Simulation summary

Within rVV10, monoclinic Hf2SnSe4Te2 (C2/m, #12) is found to have a mass density of 6.753 g/cm³, a nearest-neighbor distance averaged over all atoms of 2.747 Å, an a-axis lattice constant of 14.62 Å, a length of lattice vector b of 3.860 Å, a cell parameter along the c axis of 9.373 Å and an angle β between the conventional lattice vectors a and c of 103.4 °.
Within r²SCAN, tetragonal CsNaCdSe2 (I-4m2, #119) is found to have a mass density of 4.571 g/cm³, a nearest-neighbor distance averaged over all atoms of 2.987 Å, an a-axis lattice constant of 4.565 Å, a cell parameter along the c axis of 14.86 Å and a ⟨d⟩ from the Se site to its 4 NNs of 2.764 Å.